Computed values

ordered Mg<sub>0.75</sub>Zn<sub>1.25</sub>PtO<sub>4</sub> in Cmm2, (310)-oriented surface by r²SCAN (remark: may be polar) -> surface formation energy 1.7 J/m2
SnYLaRaOS in P4/nmm, (001)-oriented surface by r2SCAN+rVV10 -> surface formation energy 0.4 J/m2
Y<sub>4</sub>C<sub>4</sub>Te in P-1, (011)-oriented surface by r2SCAN+rVV10 -> surface formation energy 0.9 J/m2
Co2RuAl3 in P-3m1, (10-10) surface, no spin by r²SCAN -> surface formation energy 2.8 J/m2
BeSiAs<sub>2</sub> in P2<sub>1</sub>, (10-1)-oriented surface by r²SCAN -> surface formation energy 0.8 J/m2
Pt<sub>4</sub>Ni<sub>7</sub>Te in I4/mmm, (001)-oriented surface by r²SCAN -> surface formation energy 0.1 J/m2
Si<sub>16</sub>C<sub>15</sub>O in Pm, (010)-oriented surface by r²SCAN -> surface formation energy 2.3 J/m2
Cr<sub>3</sub>Se<sub>4</sub> in Fd-3m, (311)-oriented surface by r²SCAN -> surface formation energy 0.7 J/m2
LiScC in F-43m, (331) surface by r²SCAN (remark: may be polar) -> surface formation energy 1.5 J/m2
TaAlO<sub>4</sub> in P3<sub>1</sub>21, (10-12)-oriented surface by r²SCAN -> surface formation energy 1.0 J/m2
Ga<sub>2</sub>MgSiAs<sub>4</sub> in I-42m, (103)-oriented surface by r²SCAN -> surface formation energy 0.8 J/m2
Sc<sub>8</sub>SbO<sub>32</sub>As<sub>7</sub> in I-42m, (310)-oriented surface by r²SCAN -> surface formation energy 0.9 J/m2
Sr<sub>3</sub>CuO<sub>6</sub> in P2<sub>1</sub>/c, (100)-oriented surface by r2SCAN+U+rVV10 -> surface formation energy 0.6 J/m2
AlBe<sub>2</sub>Ir<sub>3</sub> in P-3m1, (10-11)-oriented surface by r²SCAN -> surface formation energy 2.7 J/m2
Ru<sub>3</sub>Si<sub>4</sub> in I4<sub>1</sub>22, (114)-oriented surface by r²SCAN (remark: perhaps lowered by a distortion) -> surface formation energy 1.3 J/m2
SnHf<sub>3</sub>Sc<sub>3</sub>Hg<sub>2</sub>N<sub>5</sub> in P3m1, (0001)-oriented surface by r²SCAN -> surface formation energy 0.5 J/m2